When BaCr(BO3)2 [P-1] is calculated with r²SCAN+U, the hole effective mass mh* at 9° from [100] is 1.7 mₑ, the m*h (30° off [1−10]) is 3.0 mₑ and the hole effective mass at 13° from the c* axis is 10 mₑ.